Calculated properties

Within r²SCAN, CsRbCl2 [P4/mmm, no. 123] (remark: doubtful: it includes the strain energy of another functional's geometry) is found to have a formation energy of -2.20 eV per atom. ZrSnS2Se2 [Pm, no. 6] was studied in PBE+D3(BJ), where its formation energy equals -0.93 eV per atom. Within PBE+rVV10L, Mn3FeRu2As3 [Amm2, no. 38] (remark: doubtful: it includes the strain energy of another functional's geometry) is found to have a formation energy of -0.19 eV per atom. Within SevenNet-0 (machine-learned potential), BaCd2P2 [P-3m1] is found to have a formation energy of -0.62 eV per atom. Ag9In2Sn [P-3m1, no. 164] was studied in MACE-MPA-0 (machine-learned potential), where its formation energy equals -0.03 eV per atom. Within r2SCAN+SOC, Na2CdPb [F-43m, no. 216] (remark: doubtful: it includes the strain energy of another functional's geometry) is found to have a formation energy of -0.24 eV per atom. Within PET-OMat-S (machine-learned potential), Co2Cu [I4/mmm, no. 139] is found to have a formation energy of 0.10 eV per atom. Within PET-OMat-S (machine-learned potential), Cd4S3Te [Amm2, no. 38] is found to have a formation energy of -0.57 eV per atom. Within PBE, YAlO3 [R-3c, no. 167] is found to have a formation energy of -3.28 eV per atom. Measurements on YAlO3 (perovskite, Pnma) find a formation enthalpy of -1813.4 kJ/mol, or -3.7589 eV/atom (298 K). TaSnS2Se2 [Pm, no. 6] was studied in LDA (remark: doubtful: it includes the strain energy of another functional's geometry), where its formation energy equals -0.67 eV per atom. W2Si3C5 [P3m1, no. 156] was studied in LDA, where its formation energy equals 0.20 eV per atom. Within PBEsol, MgCd3O4 [P-43m, no. 215] is found to have a formation energy of -1.43 eV per atom. Within PET-OMAD-S (machine-learned potential), a free-standing 2D crystal of WMoTe4 [Pmn21, no. 31] (1 layer) (remark: doubtful: it includes the strain energy of another functional's geometry) is found to have a formation energy of -0.14 eV per atom. TaW [Cmmm, no. 65] was studied in PET-MAD-S 1.6 (machine-learned potential), where its formation energy equals -0.06 eV per atom. Within PBE+D3(BJ), Al4In4Te2Se3S3 [P3m1, no. 156] is found to have a formation energy of -0.50 eV per atom. SnSi5C3Ge3 [P3m1, no. 156] was studied in SevenNet-l3i5 (machine-learned potential), where its formation energy equals 0.30 eV per atom. A free-standing 2D crystal of Bi2SSeTe [R3m, no. 160] (1 layer) was studied in r2SCAN+SOC (remark: doubtful: it includes the strain energy of another functional's geometry), where its formation energy equals -0.30 eV per atom. CdSb [Pbca] was studied in revPBE (remark: doubtful: it includes the strain energy of another functional's geometry), where its formation energy equals -0.02 eV per atom. As measured, it has a formation enthalpy of -15.1 kJ/mol (298 K). Ca3BN3 [P4/mmm, no. 123] was studied in revPBE+D3(BJ) (remark: doubtful: it includes the strain energy of another functional's geometry), where its formation energy equals -1.20 eV per atom. La3YO4I4 [I4mm, no. 107] was studied in PBE+D3(BJ), where its formation energy equals -2.97 eV per atom. Zr8SiCN6 [C2/m, no. 12] was studied in r²SCAN, where its formation energy equals -1.47 eV per atom. Within LAK, HfV3Si4Ge4 [C222] (remark: doubtful: it includes the strain energy of another functional's geometry) is found to have a formation energy of -0.12 eV per atom. Within SevenNet-l3i5 (machine-learned potential), Al2O3 [R-3, no. 148] is found to have a formation energy of -2.95 eV per atom. Measurements on Al2O3 (α, R-3c) find a formation enthalpy of -1675 kJ/mol (298 K). Within SevenNet-0 (machine-learned potential), Na3Li2ReO6 [C2, no. 5] is found to have a formation energy of -1.82 eV per atom.